| crystal | space group | system | functional | remark | result |
|---|---|---|---|---|---|
| monoclinic hafnium oxide | P2_1/c, No. 14 | barium-tungsten pair (Ba_Hf–W_Hf), charge -1, spin 1/2, about C1 symmetry, nucleus: O with 1 W at 2.11 Å and 3 Hf at 2.20 to 2.30 Å, 2.11 Å from the atom with the most spin | r²SCAN on HSE06 geometries | - | Voronoi spin population of the atom 0.047 electrons |
| β-Si3N4(0001) with 6.0 NH2 and 6.0 NH per nm² | - | band of the Hf-N stretch of NH2 bonded to Hf (the lower in wavenumber of 2 such; one mode per cell) at the reacting site after the step N-HfCl2(NH2)* + NH3 → N-HfCl(NH2)2* + HCl (earlier: HfCl4 binds at N-H and loses Cl as HCl, then NH3 replaces the grafted group's Cl with NH2, releasing HCl), 1.5 nm² cell | GGA-PBEsol | such values missed their lab check in r2SCAN+rVV10; the product may have lower forms; less sure, as it couples to atoms that were held | harmonic vibrational wavenumber ν̃ 470 1/cm |